First-principles data

r²SCAN+U+rVV10 run on KTl2NiBr6 (space group P21/c) finished: DOS at E_F with SOC = 0.54 per eV per atom
r2SCAN run on Au₄ZnIn (space group P2₁/m) finished: DOS at E_F with SOC = 0.33 per eV per atom
r²SCAN+U+rVV10 run on SnVF₂ (space group C2/m) finished: DOS at E_F with SOC = 0.17 per eV per atom
r2SCAN run on VNi14Sb (space group P4/mmm) finished: DOS at E_F with SOC = 1.19 per eV per atom